Ta6NbC7 (Immm)
functional: r²SCAN
density of states within about 0.4 eV of the Fermi energy: 0.307 states/eV per atom

rutile HfO₂ (001) surface (P4₂/mnm, No. 136), 8.0 Å thick
functional: HSE06@PBE
valence band maximum below the vacuum level: 6.39 eV

NiFe (100) surface (C2/m, No. 12), 12.2 Å thick
functional: GGA-PBEsol
density of states within about 0.2 eV of the Fermi energy: 0.999 states/eV per atom
spin polarization ratio near the Fermi energy: -62.25 %
maximum local spin moment: 2.748 μ_B

TaMo3N4 (P-3m1), (10-10) surface, 7.4 Å film
functional: r²SCAN
γ_surf: 2.29 J/m²